First-principles data

crystal, space group, functional, mean interatomic distance between strontium and its 6 nearest neighbouring atoms [angstrom]
Sr₄AsSe₂I, "P2/m, #10", HSE06 hybrid DFT, 3.213